{"formula": "Ca5RhPd4", "sg": "P4/mmm", "xc": "SevenNet-l3i5 (machine-learned potential)", "Voigt–Reuss–Hill shear modulus [GPa]": 18.92, "aggregate Young's modulus Y (VRH) [GPa]": 51.53, "c11 [GPa]": 81.67, "c12 [GPa]": 52.70, "c13 [GPa]": 52.20, "c33 [GPa]": 80.82}